At the HSE06 hybrid DFT level, tetragonal ordered Ta1.5Nb0.5W (P4/mmm, no. 123) shows a mean atomic volume of 17 Å^3/atom.
At the PET-MAD-S 1.6 (machine-learned potential) level, tetragonal AgBSe2 (I-42d, no. 122) shows a mean atomic volume of 19 Å^3/atom.
At the optB86b-vdW level, purple gold (Al2Au) ((111) biaxial strain, ε = -1.5%) shows a lowest optical-branch frequency at the BZ center (negative for an imaginary mode) of 227.9 cm^-1.
According to rVV10, monoclinic Cl3Cu (C2/m, no. 12) has a maximum local spin moment of 0.685 Bohr magnetons.
According to r2SCAN meta-GGA, Zr5Li (P4/mmm) has a lowest optical-branch frequency at the BZ center (negative for an imaginary mode) of 55.30 cm^-1.
According to DFT-LDA, rhombohedral AsHMg2 (R-3m, no. 166) (remark: doubtful: the cell is unstable against strain in DFT) has a single-crystal elastic constant C11 of 86.80 GPa, a single-crystal elastic constant C12 of 66.34 GPa, a single-crystal elastic constant C13 of 56.13 GPa, a single-crystal elastic constant C33 of 69.19 GPa and a single-crystal elastic constant C44 of 64.00 GPa.
At the SevenNet-0 (machine-learned potential) level, tetragonal CaCl4Pb (P4/mmm, no. 123) shows a B0 of 36 GPa.
At the HSE06 hybrid DFT level, tetragonal Al3Ir4Mo (P4/mmm, no. 123) shows a B0 of 265 GPa.